First-principles data

LAK on r2SCAN geometries gives an O atom (bonded to 3 Ga at 1.83 to 2.01 Å) (the 4th highest in coupling of 5 such) in glassy Ga2O3 (pristine structure from quench run 6) (remark: such values missed their lab check; a learned potential made the glass) a ¹⁷O NMR quadrupolar coupling parameter C_Q of 4.65 MHz.
r2SCAN predicts that an O atom (bonded to 1 In, 1 Ga and 2 Zn; 2.54 Å from the defect) at an O vacancy holding one H (charge -1; as H on metal; the missing O was bonded to 1 In, 1 Ga and 1 Zn; nearest metals Ga at 1.8 Å, Zn at 2.1 Å, In at 2.6 Å, Zn at 3.0 Å and Ga at 3.2 Å) in amorphous mixed oxide of indium, gallium and zinc in the atomic proportions 1:2:1 (remark: such values missed their lab check; a learned potential made the glass; it may ionize in a larger cell; metals trap two of the electrons, and in HSE06 such forms are almost never as stable as charge +1; the sign means little, as η is near 1) has a ¹⁷O NMR quadrupolar coupling parameter C_Q of -3.41 MHz and an EFG asymmetry parameter η of 0.99.
r2SCAN with semicore states gives an O atom (bonded to 1 In, 1 Ga and 1 Zn at 1.85 to 2.14 Å) in amorphous mixed oxide of indium, gallium and zinc in the atomic proportions 2:1:3 (pristine structure from quench run 7) (remark: such values missed their lab check; a learned potential made the glass) a ¹⁷O NMR quadrupolar coupling parameter C_Q of 4.24 MHz.
r2SCAN with semicore states gives an O atom (bonded to 2 In and 1 Ga at 1.88 to 2.06 Å) in a-In-Ga-O (cation ratio In:Ga = 1:2) (pristine structure from quench run 3) (remark: such values missed their lab check; a learned potential made the glass) a ¹⁷O NMR quadrupolar coupling parameter C_Q of 5.43 MHz.
r2SCAN gives an O atom (bonded to 1 In and 2 Ga; 3.87 Å from the defect) at an O vacancy with two H 4.0 and 5.8 Å away (charge +2; as one H on metal and a hydroxyl; the missing O was bonded to 3 Ga; the metals nearest to the vacant site are Ga at 2.1 Å, Ga at 2.2 Å, Ga at 2.6 Å, Ga at 2.8 Å and Ga at 3.0 Å) in a-In-Ga-O (cation ratio In:Ga = 1:5) (remark: such values missed their lab check; a learned potential made the glass; includes a lasting rearrangement of the glass) a ¹⁷O NMR quadrupolar coupling parameter C_Q of 5.83 MHz and an EFG asymmetry parameter η of 0.47.
r2SCAN gives an O atom (bonded to 4 In; 3.13 Å from the defect) at an O vacancy holding two H (charge +2; as one H on metal and a hydroxyl; the missing O was bonded to 4 In; nearest metals In at 1.9 Å, In at 2.0 Å, In at 2.4 Å, In at 2.6 Å and In at 3.3 Å) in amorphous In-Zn oxide (In:Zn = 2:1) (remark: such values missed their lab check; a learned potential made the glass; includes a lasting rearrangement of the glass) a ¹⁷O NMR quadrupolar coupling parameter C_Q of 2.32 MHz and an EFG asymmetry parameter η of 0.45.
LAK on r2SCAN geometries gives an O atom (bonded to 1 In, 1 Ga and 1 Zn; 3.64 Å from the defect) at an O vacancy holding one H (charge -1; as H on metal; the missing O was bonded to 1 In, 2 Ga and 1 Zn; nearest metals Ga at 1.8 Å, Ga at 2.2 Å, In at 2.5 Å, Ga at 3.0 Å and Zn at 3.2 Å) in amorphous mixed oxide of indium, gallium and zinc in the atomic proportions 3:2:1 (remark: such values missed their lab check; a learned potential made the glass; it may ionize in a larger cell; metals trap two of the electrons, and in HSE06 such forms are almost never as stable as charge +1; includes a lasting rearrangement of the glass) a ¹⁷O NMR quadrupolar coupling parameter C_Q of 3.99 MHz.
HSE06 on r2SCAN geometries predicts that an O atom (of a hydroxyl; neighbours In at 2.13 Å (which has 6 O), In at 2.29 Å (6 O), In at 2.31 Å (5 O); H at 0.989 Å; 0.99 Å from the defect) at interstitial H (charge +1; as a hydroxyl; nearest metals In at 2.3 Å, In at 2.6 Å, In at 2.7 Å, In at 2.7 Å and Ga at 3.0 Å) in a-In-Ga-O (cation ratio In:Ga = 2:1) (remark: such values missed their lab check; a learned potential made the glass; the sign means little, as η is near 1) has a ¹⁷O NMR quadrupolar coupling parameter C_Q of 4.14 MHz and an EFG asymmetry parameter η of 0.99.
LAK on r2SCAN geometries predicts that an O atom (bonded to 4 In; 3.82 Å from the defect) at an O vacancy holding one H (charge +1; as H on metal; the missing O was bonded to 2 In and 1 Ga; nearest metals Ga at 2.0 Å, In at 2.3 Å, In at 2.7 Å, Zn at 3.7 Å and Ga at 3.8 Å) in amorphous In-Ga-Zn oxide (In:Ga:Zn = 10:1:1) (remark: such values missed their lab check; a learned potential made the glass) has a ¹⁷O NMR quadrupolar coupling parameter C_Q of -2.45 MHz.
LAK on r2SCAN geometries predicts that an O atom (bonded to 1 Ga and 3 Zn; 3.65 Å from the defect) at interstitial H (charge +1; as a hydroxyl; nearest metals Ga at 2.4 Å, Ga at 2.5 Å, Zn at 2.8 Å, In at 3.4 Å and Zn at 3.5 Å) in amorphous mixed oxide of indium, gallium and zinc in the atomic proportions 1:3:6 (remark: such values missed their lab check; a learned potential made the glass) has a ¹⁷O NMR quadrupolar coupling parameter C_Q of -2.85 MHz.
LAK on r2SCAN geometries predicts that an O atom (neighbours Zn at 1.86 Å (which has 4 O), Zn at 2.01 Å (5 O), In at 2.12 Å (5 O), In at 2.27 Å (5 O); 2.72 Å from the defect) at an O vacancy (charge 0; the missing O was bonded to 2 In and 2 Zn; nearest metals In at 1.6 Å, Zn at 1.9 Å, In at 2.2 Å, Zn at 2.7 Å and In at 3.8 Å) in a-In-Zn-O (cation ratio In:Zn = 5:1) (remark: such values missed their lab check; a learned potential made the glass; it may ionize in a larger cell) has a ¹⁷O NMR quadrupolar coupling parameter C_Q of 1.11 MHz and an EFG asymmetry parameter η of 0.47.
r2SCAN with semicore states gives an O atom (bonded to 1 In and 3 Zn at 1.90 to 2.14 Å) in amorphous In-Zn oxide (In:Zn = 1:2) (defect-free, quenched sample 3) (remark: such values missed their lab check; a learned potential made the glass; the sign means little, as η is near 1) a ¹⁷O NMR quadrupolar coupling parameter C_Q of 1.42 MHz.
LAK on r2SCAN geometries predicts that an O atom (bonded to 3 In and 1 Zn at 1.98 to 2.28 Å) in amorphous In-Ga-Zn oxide (In:Ga:Zn = 5:1:3) (defect-free, quenched sample 5) (remark: such values missed their lab check; a learned potential made the glass) has a ¹⁷O NMR quadrupolar coupling parameter C_Q of -1.12 MHz.
HSE06 on r2SCAN geometries gives an O atom (bonded to 1 Ga and 2 Zn; 3.35 Å from the defect) at interstitial H (charge -1; as H on metal; nearest metals Zn at 1.6 Å, Zn at 2.0 Å, Zn at 3.2 Å, Ga at 3.2 Å and Zn at 3.5 Å) in amorphous Ga-Zn oxide (Ga:Zn = 1:1) (remark: such values missed their lab check; a learned potential made the glass; usually not the lowest form at this charge; the sign means little, as η is near 1) a ¹⁷O NMR quadrupolar coupling parameter C_Q of -3.16 MHz.
LAK on r2SCAN geometries predicts that an O atom (neighbours Zn at 2.04 Å (which has 5 O), In at 2.10 Å (5 O), In at 2.18 Å (5 O), In at 2.28 Å (5 O); 2.36 Å from the defect) at an O vacancy (charge +2; the missing O was bonded to 4 In; nearest metals In at 2.3 Å, In at 2.4 Å, In at 2.5 Å, In at 2.6 Å and Ga at 3.5 Å) in amorphous mixed oxide of indium, gallium and zinc in the atomic proportions 3:1:2 (remark: such values missed their lab check; a learned potential made the glass) has a ¹⁷O NMR quadrupolar coupling parameter C_Q of 3.74 MHz and an EFG asymmetry parameter η of 0.56.
r2SCAN gives an O atom (neighbours Ga at 1.89 Å (which has 4 O), Ga at 1.97 Å (4 O), In at 2.23 Å (6 O), In at 2.43 Å (5 O); 3.97 Å from the defect) at an O vacancy (charge +2; the missing O was bonded to 2 In and 2 Ga; nearest metals Ga at 2.0 Å, Ga at 2.1 Å, In at 2.6 Å, In at 2.7 Å and In at 3.6 Å) in a-In-Ga-O (cation ratio In:Ga = 3:1) (remark: such values missed their lab check; a learned potential made the glass; the sign means little, as η is near 1) a ¹⁷O NMR quadrupolar coupling parameter C_Q of -3.55 MHz and an EFG asymmetry parameter η of 0.91.